Simulation summary

## monoclinic ordered PbSnTeS₀.₅Se₀.₅ (space group Cm, No. 8)
EV93 results
remark: doubtful
hole mass (harmonic mean over directions): 0.146 m_e